According to DFT (LDA), tetragonal CaRbCsCl4 [I4mm, No. 107] has a calculated smallest direct gap of 4.996 eV. At the DFT-PBEsol level, cubic Al2NiLi [Fm-3m, No. 225] shows a density of states within about 0.2 eV of the Fermi level of 0.251 states/eV per atom, a mean Fermi velocity of 9.197 10⁵ m/s, a Drude plasma energy (mean over directions) of 6.823 eV and a resistivity times mean free path, ρλ (mean over directions) of 9.999 10⁻¹⁶ Ω m².